Simulation summary

Within scalar-relativistic LDA, an isolated system of one neutral manganese atom and one neutral lutetium atom (lowest electronic state found, relative to the separate atoms) (remark: not checked against measurements) is found to have an interaction energy (0.7 Å apart) of 633.3 eV, an interaction energy (0.8 Å apart) of 349.9 eV, an interaction energy (0.9 Å apart) of 197.3 eV, an interaction energy (1 Å apart) of 113.8 eV, an interaction energy (1.1 Å apart) of 66.21 eV and an interaction energy (1.2 Å apart) of 38.13 eV.
Within r2SCAN+rVV10, the reaction [C2H3O2]* + Ru(tmm)(CO)3 → [C2H3O2]Ru(tmm)(CO)2* + CO (Ru(tmm)(CO)3 = tricarbonyl(trimethylenemethane)ruthenium) at a full inhibitor layer of acetic acid (bound by AcOH + OH* → C2H3O2* + H2O; 5.7 per nm²) on wurtzite CoO(0001) with 5.7 bridging OH per nm² (a model of cobalt's native oxide) (1.40 nm² cell) (remark: an unconfirmed saddle) is found to have a Bader charge of the reacting O atom at the transition state of -1.23 e, a Bader charge of the reacting Ru atom at the transition state of 0.88 e and a Bader charge of the reacting C atom at the transition state of 1.17 e.